Calculated properties

A Zn atom (neighbours O at 2.02, 2.06, 2.07 and 2.12 Å; H at 1.72 Å; nearest metal Zn at 2.82 Å; 1.72 Å from the defect) at an O vacancy holding one H (charge +1; as H on metal; the missing O was bonded to 2 Ga and 1 Zn; nearest metals Ga at 1.8 Å, Ga at 2.0 Å, Zn at 2.7 Å, Zn at 2.9 Å and Zn at 3.2 Å) in amorphous InGaZnO4 (cooled at 3 K/ps) was studied in LAK ΔSCF on r2SCAN geometries (remark: not checked against measurements; a learned potential made the glass; without the cell's charged background, about 0.2 eV higher per unit of positive charge), where its ΔBE(Zn 2p) relative to the Zn mean in the defect-free film equals -0.12 eV.